{"formula": "Mg6In2Ga", "sg": "Immm", "xc": "MS-PBEl", "remark": "doubtful: it includes the strain energy of another functional's geometry", "enthalpy of formation [eV/atom]": -0.11}
{"formula": "Ni2Co", "sg": "C2/c, #15", "xc": "GAM", "remark": "doubtful: it includes the strain energy of another functional's geometry", "enthalpy of formation [eV/atom]": 0.00}
{"formula": "Ga2Pd4LaCa", "sg": "P-6m2, #187", "xc": "TM", "remark": "doubtful: it includes the strain energy of another functional's geometry", "enthalpy of formation [eV/atom]": -0.72}
{"formula": "NiLaO6I", "sg": "P312, #149", "xc": "HSE06 hybrid DFT", "enthalpy of formation [eV/atom]": -1.59}
{"formula": "Ag2Se", "sg": "Pnma, #62", "measured": "Ag2Se (P212121): formation enthalpy = -9 kcal/mol (298 K)", "xc": "HSE06 hybrid DFT", "remark": "doubtful: it includes the strain energy of another functional's geometry", "enthalpy of formation [eV/atom]": -0.13}
{"formula": "Mo3Ti4", "sg": "C2/m, #12", "xc": "MS-PBEl", "remark": "doubtful: it includes the strain energy of another functional's geometry", "enthalpy of formation [eV/atom]": -0.10}
{"formula": "SrCaAg2O4", "sg": "P-1", "xc": "DFT (PBEsol)", "enthalpy of formation [eV/atom]": -1.61}
{"formula": "SrMg2Rh2", "sg": "I4/mmm", "xc": "LAK", "enthalpy of formation [eV/atom]": -0.35}